Task: estimate the DFT-r2SCAN result for MnCo2As (Fm-3m).
Answer: 3d orbital population per Mn atom (occupied states) 5.7, occupied Mn 3d band center relative to the Fermi level -2.65 eV, 3d orbital population per Co atom (occupied states) 7.9, occupied Co 3d band center relative to the Fermi level -2.33 eV, 4s orbital population per As atom (occupied states) 1.6 and occupied As 4s band center relative to the Fermi level -13.01 eV

Q: What does DFT-r2SCAN give for LaYCo2 (Amm2)?
A: The rigidity modulus is 20.1 GPa, the Young's modulus is 52.6 GPa, the Poisson ratio is 0.31, the mass density is 6.25 g/cm3, the incompressibility K is 40.2 GPa and the elastic anisotropy index Aᵁ is 2.0.

Task: estimate the DFT-r2SCAN result for Pd4Ag3Ga (I4/mmm).
Answer: B$_0$ 144 GPa

Q: What does DFT-r2SCAN give for CaCuCrS$_3$ (P2$_1$/m)?
A: The energy separation to the next valence band of the same spin is 0.00 eV.